Computed values

Compound, System, Method, Remark, Result
"hexafluoroacetylacetone (enol) adsorbed on TiN(111), with a full layer of O in the places of the next N, and H on one O in three", "coverage 1.08 per nm², intact", r2SCAN+rVV10, an idealized termination; a bond of the surface opens, net Bader charge of the adsorbate -1.01 e; change in work function on adsorption (ΔΦ) 1.51 eV
"SiCl2 adsorbed on bare Ge(100), with buckled dimers (p(2×2))", "coverage 0.78 per nm², intact", r2SCAN+rVV10, -, net Bader charge of the adsorbate -0.01 e; vacuum level shift ΔE_vac due to adsorption 0.26 eV